Computed values

[HSE03] GdGaAl3 [I4mm]: lowest zone-centre optic mode frequency (negative when imaginary) = 91.77 cm⁻¹